Within harmonic transition-state theory on optB88-vdW//rev-vdW-DF2, scission of surface-bound Mo(CO)(NO) into surface-bound Mo(NO) and CO on Mo(110) (remark: the same calculation in rev-vdW-DF2 missed its lab check on barriers) is found to have a log10 of the forward rate coefficient in s⁻¹ at 200 °C of -0.4, a log10 of the forward rate coefficient in s⁻¹ at 300 °C of 1.9 and a log10 of the forward rate coefficient in s⁻¹ at 400 °C of 3.5. Within RPBE, a single Ag adatom at a close-packed step on vicinal W(110) is found to have a relative energy of the lower-edge step site (terrace = 0) of -0.228 eV. Within r2SCAN+rVV10, gallium-doped AlN, hexagonal BN-like polymorph with planarity enforced, 83.3% cation-site doping (stress-free, Ga$_{40}$Al$_8$N$_{48}$ SQS supercell, one configuration) (remark: not checked against measurements) is found to have an energy above the wurtzite phase of 463.3 meV per formula unit. Within PBEsol on r2SCAN+rVV10 geometries, the 180° domain wall on the (10$\bar{1}$0) plane in wurtzite Al$_{0.667}$Gd$_{0.333}$N (inversion boundary IDB* with zigzag structure, one sample of random alloy disorder on 216 sites) (remark: not checked against measurements; the walls aren't all flat) is found to have a DW energy of 98 mJ/m² and an average activation energy per unit wall area for moving a flat domain wall by one step of 342 mJ/m². the gas-phase dissociative electron attachment e⁻ + ZnH(NEt2) → ZnH + NEt2⁻ was studied in CCSD(T)//ωB97X-D3(BJ) (remark: not checked against measurements), where its reaction threshold energy from thermochemistry at 0 K equals 2.61 eV. Within r2SCAN meta-GGA, Th at the Σ5 (001) twist grain boundary in fcc Ir (most stable site, one solute atom per 0.74 nm²) is found to have a r$_{min}$(Th–Ir) measured from the solute of 2.85 angstrom, an atoms-in-molecules (AIM) charge of the Th solute atom of 1.80 e and a Voronoi volume of the Th solute of 17.6 Å3. Within scalar-relativistic r2SCAN, an isolated pair of neutral Tc and Ag atoms (lowest electronic state found, spin-unrestricted) is found to have a ⟨S²⟩ at 0.8 Å of 2.04, a ⟨S²⟩ at 0.9 Å of 2.03, a ⟨S²⟩ at 1 Å of 2.02, a ⟨S²⟩ at 1.1 Å of 2.02, a ⟨S²⟩ at 1.2 Å of 2.05 and a ⟨S²⟩ at 1.3 Å of 2.08. the gas-phase reaction Se(SiH3)Cl → SeCl + SiH3 was studied in a collision-limit estimate on PBE0-D3(BJ) (remark: not checked against measurements), where its upper bound on log10(k∞/s⁻¹) at 200 °C equals -14.5, its upper bound on log10(k∞/s⁻¹) at 300 °C equals -9.0 and its upper bound on log10(k∞/s⁻¹) at 400 °C equals -5.1. Within r2SCAN meta-GGA, N_O in amorphous In-Ga-Zn-O (In:Ga:Zn = 2:3:1) (original O-site coordination: 1 Ga + 2 In at 1.87, 2.12 and 2.14 Å, respectively) (remark: a learned potential made the glass; not checked against measurements, and a related check on crystals missed; one site in one model) is found to have a (+/-) CTL above the VBM of 1.11 eV. Within r2SCAN on r2SCAN+rVV10 geometries, a surface Ru atom (bonded to 2 H and 9 Ru, and to C of the adsorbate; 0.2 Å above the adsorbate-free surface's top heavy atom) beside reacted CF2 (turned into CHF2 (with H from the slab, on Ru)) on (0001) surface of ruthenium with every fcc hollow occupied by one hydrogen atom (adsorbed at a surface density of 0.99 × 10¹⁴ per cm²) (remark: other products may be lower) is found to have an initial-state Bader charge of Ru (no core hole) of 0.23 e and a net Bader charge of the core-ionized ruthenium atom, core-hole charge included of -0.10 e. Within HSE06 on r2SCAN+rVV10 geometries, polar o-Hf$_{0.5}$Zr$_{0.5}$O$_2$ with 6.25% of the cations replaced by Ti ((111) film, -1% biaxial strain, Hf$_{15}$Zr$_{15}$Ti$_2$O$_{64}$ SQS cell, homogeneous polarization switching via the tetragonal phase) (remark: not checked against measurements) is found to have a polarization reversal barrier of 50.7 meV per formula unit. A C atom (in a molecule with no bond to the surface; bonded to 2 O and C) of intact adsorbed acetic acid on α-cristobalite SiO$_2$(101) with 4.9 Q³ silanols/nm² (adsorbed at a surface density of 0.61 × 10¹⁴ per cm²) was studied in PBEsol ΔSCF on r2SCAN+rVV10 geometries (remark: not checked against measurements; less sure, as electrons probably drifted into a level that the hole pulls down), where its BE(C 1s) − BE(C 1s, C bonded to 2 O and C in AcOH gas) equals 0.01 eV. Within PBEsol on r2SCAN+rVV10 geometries, a shorted capacitor of monoclinic (P21/c) HfO2 (001) between Si-ended CoSi2(001) electrodes (8 cation planes thick, clamped to the polar phase's lattice, twofold axis a along the polar phase's long axis, fluorite-type CoSi2 strained to fit the film, abrupt single-domain model) (remark: not checked against measurements; the electrode is strained by up to 5.6%) is found to have a magnitude of the normal component of the electric field within the film of 0.0 MV/cm. BF$_3$ on Si(100)-(2×1) with each dimer atom capped by a single F (intact molecule, surface coverage 0.85 nm^-2) was studied in r2SCAN+rVV10, where its total Bader charge summed over the adsorbate atoms, net of nuclear charge equals -0.03 e and its E$_{vac}$(after adsorption) − E$_{vac}$(before adsorption) equals 0.00 eV. Within ωB97M-V//ωB97X-D3(BJ), the gas-phase dissociation HfCp2(NH2)⁺ → HfCp(NH2)⁺ + Cp (remark: not checked against measurements) is found to have a ΔE of dissociation at 0 K of 5.37 eV. An In atom (bonded to 5 O at 2.09 to 2.24 Å) in non-crystalline In–Ga–Zn oxide with [In]:[Ga]:[Zn] = 4:2:3 (quenched, defect-free, sample ID 5) was studied in LAK on r2SCAN geometries (remark: such values missed their lab check, which had only other elements; a learned potential made the glass), where its quadrupole coupling constant C_Q of ¹¹⁵In equals 161 MHz. the gas-phase dissociation Mo(NtBu)Cl2⁺ → Mo(NtBu)Cl⁺ + Cl was studied in ωB97M-V//ωB97X-D3(BJ) (remark: not checked against measurements), where its ΔE of dissociation at 0 K equals 3.59 eV. Within r2SCAN on r2SCAN+rVV10 geometries, a C atom (bonded to 3 H and Si; one of 4 alike) of intact adsorbed SiMe4 on bare, unpassivated (110) RuAl (adsorbed at a surface density of 1.00 × 10¹⁴ per cm²) (remark: the hole is probably overscreened in this small cell; a charge-transfer final state, so the main line may lie higher) is found to have a net Bader charge of the core-ionized carbon atom, core-hole charge included of -1.40 e and an adsorbate's uptake of Bader electrons in response to core ionisation (overstates the charge transfer) of 0.51. Au in an interstitial position in sapphire (Al$_2$O$_3$) (total magnetic moment 0 μB for q = +1 and 1 μB for q = 0, metastable configuration at q = +1) was studied in HSE06 + one-dimensional multiphonon theory (remark: one charge is never the lowest (negative U); from an extrapolated curve; other routes probably dominate; such values missed their lab check badly, and real capture can be far faster), where its direct multiphonon electron capture cross-section at 300 K, charge state +1 equals 7e-15 cm², its direct multiphonon electron capture cross-section at 150 K, charge state +1 equals 5.2e-15 cm², its direct multiphonon electron capture cross-section at 450 K, charge state +1 equals 1.2e-14 cm², its C$_n$ (300 K, direct multiphonon capture, defect charge q = +1 before capture) equals 1.3e-07 cm³/s and its E$_σ$ for electron capture near 300 K, initial charge state q = +1 equals 0.03 eV. The reaction [C5HF6O2]* + Ru(EtCp)2 → EtCp* + [C5HF6O2]Ru(EtCp)* (Ru(EtCp)2 = bis(ethylcyclopentadienyl)ruthenium) at a full inhibitor layer of hexafluoroacetylacetone (enol) (bound by Hhfac → C5HO2F6* + ½ H2; 2.8 per nm²) on pristine (100) surface of TiN (A = 1.78 nm² per cell) was studied in rev-vdW-DF2//r2SCAN+rVV10 (remark: not checked against measurements; from a constrained structure, not a true saddle; its electronic state is in doubt), where its energy of the transition state with respect to the separated reactants equals 8.41 eV and its barrier height measured from the adsorbed state equals 8.93 eV. Within LAK on r2SCAN+rVV10 geometries, 2H-MoSe$_2$ (P63/mmc) substitutionally doped with tantalum to 3.2×10²⁰ cm⁻³ (2% of the molybdenum sites) (layered bulk, periodic dopants (q = 0), undoped r2SCAN+rVV10 cell, w/o SOC) (remark: not checked against measurements) is found to have a v$_{doped}$/v$_{undoped}$ (band velocity at the Fermi surface, supercell folding corrected) of 0.96, a spectral weight of the band crossing E$_F$ after unfolding of 81 %, a Ta character of the band at the Fermi surface of 3.8 % and a fraction of the band on the replaced host atom prior to doping, at the Fermi surface of 1.4 %. wurtzite GaN with Sc on 50% of the cation sites, with the dopants filling whole columns along c (stress-free, Ga24Sc24N48 cell, uniform polarization reversal through the layered hexagonal structure) was studied in DFT-LDA, where its spontaneous polarisation along c, taken as half the switched charge equals 103.5 μC/cm2. Within r2SCAN meta-GGA, Lu/Nb co-substituted HfO$_2$ (monoclinic, P21/c) with cation fractions of 6.25% and 6.25%, respectively (stress-free, Hf$_{28}$Lu$_2$Nb$_2$O$_{64}$ SQS supercell, one configuration) (remark: not checked against measurements) is found to have a smallest pseudocubic lattice constant of 5.116 angstrom, an intermediate axis length of the pseudocubic unit cell of 5.186 angstrom and a length of the longest pseudocubic cell edge of 5.298 angstrom. O-site vacancy in amorphous quaternary In–Ga–Zn–O, In:Ga:Zn = 5:1:3 (N = 168 atoms, sample 2, E$_F$ − E$_{CBM}$ = 0, with respect to ½O$_2$) was studied in r2SCAN meta-GGA (remark: a learned potential made the glass; not checked against measurements), where its min. E$_f$ over sites (charge state +2) equals 1.34 eV and its min. E$_f$ over sites (charge state 0) equals 2.52 eV. Within DD-PBE0, O-site N in amorphous In-Zn mixed oxide ([In]:[Zn] = 1:2) (at the oxygen site with four zinc nearest neighbours at 1.88, 1.92, 1.94 and 2.12 Å prior to defect formation) (remark: a learned potential made the glass; not checked against measurements, and a related check on crystals missed; a single hole may be bound too weakly; one site in one model) is found to have a donor ionization energy (+/0) of 0.86 eV, a (0/-) CTL below the CBM of 0.55 eV, a (+/0) CTL above the VBM of 1.81 eV and an acceptor ionization energy (0/-) of 2.12 eV. a Si dangling bond (backed by one Ge, one O and one Si) near the interface of HfO2/SiO2 on Si0.75Ge0.25(001) strained to Si (0.6 Å into the Si0.75Ge0.25 from interface 1, the upper (001) face of Si0.75Ge0.25 against SiO2, total charge -1, reaction: Si-H + H in a bond of the channel → bare Si + H2) was studied in r2SCAN meta-GGA (remark: one path at one site in one model; the bonds that change differ from those named; an end point may not be fully relaxed; more than one step, with one saddle converged; the same calculation in HSE06 missed its lab check), where its energy of the transition state relative to the neutral dangling bond alone, H2 in the gas and an electron at the conduction edge of Si0.75Ge0.25 equals 1.13 eV. Within HSE06 on r2SCAN geometries, an O atom (bonded to 2 Ga and 1 Zn; 3.73 Å from the defect) at interstitial H (charge -1; as a hydroxyl; nearest metals Ga at 2.2 Å, Zn at 2.4 Å, In at 2.7 Å, Ga at 2.8 Å and Zn at 2.9 Å) in amorphous InGaZnO4 of low density (5.53 g/cm³) (remark: such values missed their lab check; a learned potential made the glass; metals trap two of the electrons, and in HSE06 such forms are almost never as stable as charge +1; includes a lasting rearrangement of the glass) is found to have a ¹⁷O quadrupole coupling constant (C_Q) of 5.15 MHz. Within rev-vdW-DF2//r2SCAN+rVV10, the reaction MoF6 → MoF5* + F* (opening one of the surface's Si-N bonds) on a-Si$_2$N$_2$O (NH$_2$: 1.7 nm⁻², OH: 3.4 nm⁻², NH: 3.4 nm⁻²) (A = 1.18 nm² per cell) (remark: not checked against measurements; its edge-sharing tetrahedra may be unusually reactive; one patch of a glass that a learned potential made; the slab has a lower form) is found to have a reaction energy with the products still adsorbed, referenced to the separated reactants of -1.34 eV. Within DFT (PBEsol), vacancy-mediated Ti diffusion on the Y sublattice in cubic Y$_2$O$_3$ (Ia$\bar{3}$) (path: the lowest for long-range travel, charge -2) (remark: a rival form or path lies close; not checked against measurements) is found to have a minimum eigenvalue of ΔP$_{ij}$ = P$_{ij}$(saddle) − ⟨P$_{ij}$(ground state)⟩, averaged over orientations, P being the elastic dipole tensor (positive for expansion) of -5.0 eV, an intermediate principal component of the activation elastic dipole, saddle point minus orientation-averaged ground state (positive if it expands the crystal) of 3.6 eV and a largest eigenvalue of ΔP$_{ij}$ = P$_{ij}$(saddle) − ⟨P$_{ij}$(ground state)⟩ averaged over orientations (positive for lattice expansion) of 15.3 eV. the Tc–Lu pair (neutral atoms, isolated) (projectile: Lu, target: Tc at rest, energy: lab frame, scattering: classical, potential: repulsive part, state: lowest found) was studied in scalar-relativistic r2SCAN (remark: not checked against measurements), where its elastic stopping cross section at 279 eV equals 587 eV Å², its elastic stopping cross section at 836 eV equals 1200 eV Å², its elastic stopping cross section at 2787 eV equals 2380 eV Å² and its elastic stopping cross section at 8361 eV equals 4040 eV Å². gaseous RuCp2 (name: bis(cyclopentadienyl)ruthenium) was studied in B2GP-PLYP-D3(BJ)//ωB97X-D3(BJ) (remark: not checked against measurements), where its AIE equals 7.29 eV. e + MoO$_2$Cl$_2$(pyridine) → MoOCl$_2$(pyridine) + O⁻ (dissociative attachment, gas phase) (py: pyridine) was studied in ωB97M-V//ωB97X-D3(BJ) (remark: not checked against measurements; a ground state's spin is unsure), where its reaction threshold energy from thermochemistry at 0 K equals 3.73 eV.